Simulation summary

natively oxidised tungsten (modelled by amorphous WO$_{3}$ with 4.1 OH per square nanometre) against amorphous SiO$_{2}$ with 4.1 OH per square nanometre, initial uptake of MoCl5 after the inhibitor bis(dimethylamino)dimethylsilane (100 Pa; a layer with a one-molecule gap in each cell wherever it stays), precursor pressure of 10 Pa / transition-state theory on optB88-vdW//r²SCAN+rVV10 (no better than guessing on published processes) (remark: r2SCAN+rVV10 missed its lab check on sticking probabilities; first steps on ideal surfaces, not a film's selectivity; one patch of a glass that a learned potential made; the slab has a lower form; this approach missed its lab check on selectivity; uptake on oxidised W is rough) / base-10 logarithm of the oxidized-W-to-SiO$_{2}$ uptake rate ratio at 250 °C 4.1